When Sr3MoN4 in C2/c is calculated with Meep, on r2SCAN with the gap of HSE06, the wire-grid extinction ratio at 193 nm is 42.1 dB and the wire-grid transmittance at 193 nm is 27 %.
When rhombohedral ScGa(BO3)2 in R-3, No. 148 is calculated with perturbation theory (r2SCAN), the electronic permittivity, as AMSET was given it is 3.6.
We ran r²SCAN on PbCu2O2 in C2/c and found that its shear modulus is 20 GPa and its Young's modulus is 53 GPa.
We ran r²SCAN on BaSrCeZrO6 in P-1 and found that its magnetic moment is 0.00 μB/atom.
When trigonal SrGe4O9 in P321, No. 150 is calculated with HSE06, the calculated least direct gap is 5.22 eV, the calculated band gap with spin-orbit coupling is 5.22 eV, the density is 4.84 g/cm³ and the energy above competing phases is -18 meV/atom.
When tetragonal BeSiP2 in I-42d, No. 122 (carriers: electrons) is calculated with a model fitted to full electron-phonon transport (PBEsol, on bands fitted to HSE06's), the best power factor with electrons, as a mean over directions, by a model fitted to full matrix elements is 57 μW/(cm K²).
When tetragonal CaCu2O4 in I41/a, No. 88 is calculated with Boltzmann equation in the hybrid HSE06, the share of the lattice thermal conductivity that is tunnelling between modes at 300 K by the Boltzmann equation in HSE06 is 2.41 %, the ratio of the best direction's lattice thermal conductivity to the worst's at 300 K by the Boltzmann equation in HSE06 is 1.46, the lattice thermal conductivity in its worst direction at 300 K by the Boltzmann equation in HSE06 is 12.79 W/(m K), the mean width of the phonons, as a share of their frequency, at 300 K by the Boltzmann equation in HSE06 is 1.03 % and the mean lattice thermal conductivity in HSE06 at 300 K is 14.7 W/(m K).
When orthorhombic Sc4PSe3 in Cmmm, No. 65 is calculated with r²SCAN, the shear modulus is 55 GPa and the Young's modulus is 136 GPa.